Simulation summary

With DFT-HSE06, we obtain for triclinic C28H28Br2Cd2N4O10 (P-1) a calculated band gap of 3.91 eV.
With DFT-r2SCAN, we obtain for tetragonal As2Au4Sr (P42/mnm) a calculated band gap of 0.00 eV.